NaLaTi2O6 (sodium lanthanum titanate) [P4/mmm, no. 123], under +1.12% shear between [110] and [001] by DFT-PBEsol => energy relative to the unstrained cell 0.378 meV/atom, shear stress 0.936 GPa